First-principles data

formula	symmetry	case	theory	result
Sr2Pd6BSi	R-3m, #166	Ba_{Sr}, 1-in-8 replacement	SOGGA	substitution energy 0.25 eV
SnGe11	P31m	-	PBEsol	calculated gap between filled and empty levels 0.000 eV